Computed values

Within PET-OMat-S (machine-learned potential), the (110) surface of GdYN2 (P4/mmm) (4.9 Å film) is found to have a surface energy of 0.8 J/m2.
the ZrSi2-type HfSi2(110) surface (d_slab = 7.1 Å) was studied in DFT-PBE, where its surface energy equals 1.9 J/m2.
Within DFT-r2SCAN, the rutile VO2(001) surface (d_slab = 5.6 Å) is found to have a surface energy of 1.3 J/m2.
the WTaN2(11-20) surface (P-6m2, no. 187) (d_slab = 7.3 Å) was studied in DFT (LDA) (remark: doubtful: it includes the strain energy of another functional's geometry), where its surface energy equals 2.9 J/m2.
the NiIrSi2(010) surface (Pmc21, no. 26) (d_slab = 17.9 Å) was studied in DFT-PBE, where its surface energy equals 2.6 J/m2.
The (111) surface of AcH2 (Fm-3m) (6.7 Å film) was studied in DFT-r2SCAN, where its surface energy equals 0.7 J/m2.
Within MEAM (force field), the hcp Li(0001) surface (d_slab = 5.1 Å) is found to have a surface energy of 0.4 J/m2.
the AlGa2N3(11-20) surface (P3m1, no. 156) (d_slab = 8.0 Å) was studied in r2SCAN+rVV10 (remark: doubtful: it includes the strain energy of another functional's geometry), where its surface energy equals 2.3 J/m2.